Within r2SCAN meta-GGA, Hf3TaOs2N in Fd-3m is found to have a shear elastic modulus of 126 GPa and a modulus of elasticity of 322 GPa.